Simulation summary

Crystal  Space group  Method  Volume per atom [Å^3/atom]
Zn3MgCd2S6  Pm, no. 6  DFT (PBEsol)  21.6